formula, space group, system, theory, change in volume [%]
OsO4 (osmium tetraoxide), "I-42m, tetragonal", pressure: 2 GPa, HSE06+D3, -14.58